FeCo$_{7}$ in #65 was studied in DFT-r2SCAN, where its calculated band gap equals 0.00 eV.
NbV$_{2}$CrN$_{4}$ in #65 was studied in DFT-r2SCAN, where its calculated band gap equals 0.00 eV.
Within MS-PBEl, InS in Fm-3m (at 1.5 GPa) is found to have a density of states within about 0.2 eV of the Fermi level of 0.474 states/eV per atom, a mean Fermi velocity of 7.942 10⁵ m/s and an enthalpy relative to the I4/mmm structure of 111.5 meV/atom.
Fe$_{3}$Ir$_{3}$Co$_{8}$ in #65 (-1.5% uniaxial strain along [010]) was studied in DFT-PBEsol, where its net moment equals 1.39 μB/atom.